Calculated properties

Crystal & Space group & Case & Method & Result \\
\hline
Ge2SiN4 & Pm, no. 6 & - & revTPSS & calculated band gap 3.21 eV \\
h-boron nitride & - & biaxial ε_∥ = -2%, (0001) plane & rev-vdW-DF2 & energy relative to the unstrained cell 25.62 meV/atom; mean in-plane stress, positive in tension -23.77 GPa \\